DFT results

LDA predicts that Cd2Mg4SeTe5 [P1] has a volume of 31 A^3/atom.

r²SCAN predicts that Al4AsP2Sb [Amm2] (-0.75% biaxial strain in the (001) plane) has a volume of 23 A^3/atom.

PET-OMat-S (machine-learned potential) predicts that CsH4Rb3Se4 [P1] (-1% uniaxial strain along [100]) has a total energy per atom referenced to zero strain of 0.205 meV/atom and a uniaxial stress (tension positive) of -0.220 GPa.

GGA-PBEsol predicts that GaInLu2N4 [Amm2] has a CBM effective mass of 0.22 m₀.